ordered GaSb0.75P0.25 [P-43m], +1% biaxial strain in the (001) plane, other dimensions held by GGA-PBEsol -> mean nearest-neighbour (NN) spacing 2.517 angstrom, shortest P nearest-neighbour distance 2.443 angstrom, longest P bond length in the first coordination shell 2.443 angstrom
theta-Al2O3, +1.5% shear strain between [010] and [100] by DFT-LDA -> mean nearest-neighbour (NN) spacing 1.782 angstrom, shortest O nearest-neighbour distance 1.754 angstrom, longest O bond length in the first coordination shell 1.989 angstrom
K2AgCoF6 [Fm-3m], +1% biaxial strain in the (001) plane by GGA-PBE (remark: doubtful: the cells may differ in a second way, such as a distortion that only some of them made, so their differences needn't come from the stated change) -> mean nearest-neighbour (NN) spacing 2.204 angstrom, shortest Ag nearest-neighbour distance 2.259 angstrom, longest Ag bond length in the first coordination shell 2.377 angstrom, out-of-plane strain normal to (001) -0.855 %
LuAl3O6 [R3], on the lattice of GaAl3O6 by GGA-PBE -> mean nearest-neighbour (NN) spacing 1.867 angstrom, avg. NN distance at the Lu site (6 neighbors) 2.210 angstrom
NiCoPt2 [Cmmm], +2% biaxial strain in the (010) plane, other dimensions held by GGA-PBEsol -> mean nearest-neighbour (NN) spacing 2.641 angstrom, shortest Ni nearest-neighbour distance 2.641 angstrom, longest Ni bond length in the first coordination shell 2.726 angstrom
ordered Hf0.5Zr0.5Mo2 [F-43m], -3% uniaxial strain along [001], other dimensions held by GGA-PBE -> mean nearest-neighbour (NN) spacing 2.785 angstrom, shortest Hf nearest-neighbour distance 3.069 angstrom, longest Hf bond length in the first coordination shell 3.254 angstrom
ordered Mg0.5Cd0.5WO4 [P2], +3.6% uniaxial strain along [001], other dimensions held by r²SCAN (remark: doubtful) -> mean nearest-neighbour (NN) spacing 1.910 angstrom, shortest Mg nearest-neighbour distance 2.138 angstrom, longest Mg bond length in the first coordination shell 2.221 angstrom
K2CdSe2O6 [R-3m], on the lattice of Rb2CdSe2O6 by GGA-PBEsol -> mean nearest-neighbour (NN) spacing 1.994 angstrom, avg. NN distance at the K site (9 neighbors) 3.034 angstrom
ordered Hf0.5Ti0.5VO4 [C222], -1.5% biaxial strain in the (010) plane, other dimensions held by GGA-PBEsol -> mean nearest-neighbour (NN) spacing 1.889 angstrom, shortest Hf nearest-neighbour distance 1.989 angstrom, longest Hf bond length in the first coordination shell 2.110 angstrom
ordered Cd0.5Hg0.5S0.5Te0.5 [P3m1], -1.5% biaxial strain in the (0001) plane, other dimensions held by GGA-PBEsol -> mean nearest-neighbour (NN) spacing 2.582 angstrom, shortest S nearest-neighbour distance 2.497 angstrom, longest S bond length in the first coordination shell 2.594 angstrom
ordered InP0.5As0.5 [P3m1], -1.5% uniaxial strain along [0001], other dimensions held by GGA-PBEsol -> mean nearest-neighbour (NN) spacing 2.557 angstrom, shortest In nearest-neighbour distance 2.535 angstrom, longest In bond length in the first coordination shell 2.616 angstrom
FeBrCl, two-dimensional (2D) nanosheet by GGA-PBEsol -> mean nearest-neighbour (NN) spacing 2.473 angstrom, thickness d from the bottommost to the topmost atom 3.114 angstrom, cell length a 3.534 angstrom, unit-cell parameter b 6.093 angstrom, avg. NN distance at the Fe site (4 neighbors) 2.466 angstrom